Task: estimate the r²SCAN result for Gd2Si2O7 (Pnma, orthorhombic).
Answer: gravimetric heat capacity at constant volume (298 K) 0.394 J/(g K)

Q: What does r²SCAN give for IrRhScSi2 (I-4m2, tetragonal)?
A: The Tc using a Morel–Anderson pseudopotential μ* of 0.10 is 0.35 K and the Tc using a Morel–Anderson pseudopotential μ* of 0.16 is 0.00 K.